Computed values

Al2Te3 in Pmmn by optB86b-vdW → formation energy -0.4 eV/atom; vs expt.: Al2Te3 (phase not stated): formation enthalpy = -78 kcal/mol (298 K, combustion microbomb calorimetry)
SrWN3 in C2/c by r2SCAN → shear modulus 19 GPa, Young's modulus 54 GPa
La8Si5ON14 in P-1 by r2SCAN → formation energy -1.7 eV/atom
SrInP in P4/nmm by r2SCAN+rVV10 → formation energy -0.9 eV/atom
In₂ZnAg₂S₅ in Cm by r2SCAN+rVV10 → density 4.82 g/cm³, energy above competing phases 19 meV/atom, cohesive energy 3.49 eV/atom
4H-silicon carbide, phosphorus at the silicon position (P_Si) by a hydrogen-like model (on r2SCAN's band mass) (remark: a hydrogen-like estimate) → dopant donor level below the conduction-band bottom 0.05 eV, defect's deepest level, from the nearer band edge 0.05 eV
(110)-oriented Cd₈Cu₁₅LiSi₈Se₂₄S₈ surface in P1 by r2SCAN → surface energy 0.5 J/m2
Ti₂ScN in Cmmm, interstitial nickel (Niᵢ) by r2SCAN → binding energy of one added Ni atom -1.08 eV, volume that one added Ni atom takes up 13.9 Å³, change of the cell's net moment with one Ni atom added 2.01 μB
V5Se8 in C2/m, (11-1) surface by RPBE → adsorption energy of N by RPBE 1.50 eV
GaNb₄B in P4/mcc by r2SCAN → elongation of the equilibrium shape 1, flatness of the equilibrium shape 1.019, share of the equilibrium shape on its main form of face 23 %, mean surface energy of the equilibrium shape 2.60 J/m², formation energy of a 5 nm particle -0.155 eV per atom, sphericity of the equilibrium shape 0.98
Fe2Co3 in I4/mmm by r2SCAN → density 8.48 g/cm³, energy above competing phases 0 meV/atom, cohesive energy 4.88 eV/atom, states at Fermi level 0.42 per eV per atom
Zn₂Cd₂TeSe₃ in C2, gap: G0W0, wavelength: 589, thickness: 500 by G0W0@r2SCAN (with r2SCAN's spin-orbit coupling added) → calculated band gap with spin-orbit coupling 1.84 eV, calculated excess of the least direct gap over the band gap with spin-orbit coupling 0.00 eV
diindium tritelluride in Cc, elements: metals by r2SCAN+rVV10 (remark: another defect is cheaper) → energy of the cheapest swap of two unlike atoms 2.34 eV
Sc3MgPt2 in Fd-3m, (331) surface by r2SCAN → surface energy 1.4 J/m2
Y5SiS4 in I4/m by r2SCAN+rVV10 → surface energy of the lowest termination of the easiest face 0.89 J/m², work function of the lowest termination of the easiest face 2.62 eV
chalcopyrite copper indium diselenide in I-42d by HSE06 → calculated least direct gap 0.83 eV, calculated band gap with spin-orbit coupling 0.75 eV, density 5.61 g/cm³, energy above competing phases -69 meV/atom; vs expt.: band gap = 1.02 eV (chalcopyrite), band gap = 1.0 eV, density = 5.78 g/cm³ (tetragonal)
L12 Ni₃Ge by r2SCAN → bulk modulus 217 GPa
Sn₃CuBa in I4mm by r2SCAN+rVV10 → bulk modulus 56 GPa
(10-1)-oriented Sc₄SiTe₃ surface in P2/c by RPBE → adsorption energy of N by RPBE -0.93 eV
zinc silicate-II by r2SCANh → calculated least direct gap 4.48 eV, density 4.70 g/cm³, energy above competing phases 17 meV/atom; vs expt.: Zn2SiO4 (willemite, R-3): band gap = 5.4 eV, density = 4 g/cm³ (specific gravity)
Pb(SCN)2 in C2/c by HSE06 → calculated least direct gap 3.52 eV, calculated band gap with spin-orbit coupling 2.96 eV
Bi₂CoSc₆ in P-62m by r2SCAN+rVV10 → formation energy -0.5 eV/atom
magnesium indium telluride in I-4 by r2SCAN → net magnetic moment 0.0 μB/atom
(0001)-oriented V₃Ba₅O₁₂F surface in P6₃/m, atoms: as cut by r2SCAN+rVV10 → semilocal ionisation energy 5.19 eV, semilocal electron affinity 0.74 eV